Computed values

Cu(100) (Fm3̄m) on an AlGaN₂(010) (Pmc2₁) [wurtzite (10-10)] substrate / r²SCAN+rVV10 with HSE06 band edges (remark: this method failed a lab check: a barrier's change between two metals on one substrate) / E_c − E_F at the interface: 2.19 eV / E_F − E_v at the interface: 2.20 eV
monolayer MoSSe (S side down) on Sc(0001) / r²SCAN+rVV10 with HSE06 band edges (remark: the sheet didn't stay whole; this method failed a lab check: a barrier's change between two contacts, against spectra) / E_c − E_F at the interface: 0.642 eV / E_F − E_v at the interface: 1.31 eV